Formula  Case  Functional  Remark  Activation barrier relative to the adsorbed reactant [eV]  Apparent activation barrier, referenced to the gas-phase reactant [eV]
reaction Rh(MeCp)(chd)* → Rh(MeCp)* + chd* on Rh(111) precovered with 1.3 (MeCp) per nm²  1.57 nm² cell, chd: 1,3-cyclohexadiene  optB88-vdW//rev-vdW-DF2  the same calculation in rev-vdW-DF2 missed its lab check on clean surfaces' barriers; the barrier may be too high, as the path starts above the reactants' lowest state; the saddle is mainly another motion than the bond's breaking  1.38  0.25